Computed values

Within PBE, the (11-20) surface of BaAg2S2 (P-3m1) (8.6 Å film) is found to have an electron affinity of 2.89 eV. A neutral Al vacancy in B2 cobalt aluminide (Pm-3m) (supercell of 32 atoms) was studied in PBEsol, where its density of states within about 0.4 eV of the Fermi level equals 0.411 states/eV per atom. Within PBEsol, Co1 Fe1 Pt1 (P3m1) is found to have a magnetic moment of 1.54 μB/atom. Ge1 Hf3 N8 Si2 (Pm) was studied in PBEsol+SOC (remark: doubtful: it includes the strain energy of another functional's geometry), where its formation energy equals -1.13 eV/atom. Within WC, a film, in (110) orientation, of potassium metal (thickness ~11 Å, Pb replacing the outermost K atoms) is found to have a calculated band gap of 0.00 eV. K3 O2 S1 (P3) was studied in HSE06@PBE, where its calculated band gap equals 3.16 eV. Within r2SCAN, fcc copper(311) surface (4.3 Å thick layer) is found to have a density of states within about 0.2 eV of the Fermi level of 0.333 states/eV per atom. Within PBEsol, rutile germania(101) surface (P4<sub>2</sub>/mnm) (9.7 Å thick layer) is found to have a surface energy of 1.71 J/m2. Within PBE+D3(BJ), a nanosheet of Hf1 S1 Se1 (P2<sub>1</sub>/m) (N = 2 layers) is found to have a hole mass (harmonic mean over directions) of 0.211 m_e. Co1 Fe1 Ni1(100) surface (Imm2) (6.2 Å thick layer) was studied in PBE, where its density of states within about 0.2 eV of the Fermi level equals 1.173 states/eV per atom, its spin polarisation near the Fermi level equals -72.01 % and its largest spin moment on one atom equals 2.929 μB. CaF2-type cobalt disilicide was studied in r2SCAN, where its formation energy equals -0.41 eV/atom. When it is measured, the formation enthalpy is -24.6 kcal/mol (298 K). Within HSE06, Ge2Sb2Te5 (P-1) is found to have a calculated band gap of 0.00 eV. In the lab, Ge2Sb2Te5 (amorphous) shows an optical gap of 0.7 eV (approximate). Within PET-OMAD-S+D3(BJ) (machine-learned potential), S3 Se2 Te1 W3 (Cm) is found to have a volume of 18.3 Å³/atom. Within PBEsol, a neutral Zn antisite on the Mg site in Mg1 S3 Zn2 (P3m1) (supercell of 24 atoms) is found to have a mean outward shift of the defect site's first shell of neighbours of -0.080 Å and a largest shift of a host atom of 0.105 Å. A neutral Ti vacancy (site 1 of 2) in ordered Hf<sub>0.25</sub>Ti<sub>0.75</sub>N (R-3m) (32-atom cell, chemical potentials of the pure elements) was studied in r2SCAN, where its formation energy equals 2.97 eV. Within PBEsol, Al4 N5 Y1 (C2/m) is found to have a calculated band gap of 1.75 eV.